DFT results

triclinic AsH$_{2}$O$_{10}$PZn$_{4}$ (P1, no. 1) was studied in revTPSS (remark: doubtful: it includes the strain energy of another functional's geometry), where its energy relative to the composition-weighted average of HZn$_{2}$PO$_{5}$ and HZn$_{2}$AsO$_{5}$ in their P-1 forms equals 2.263 meV atom⁻¹.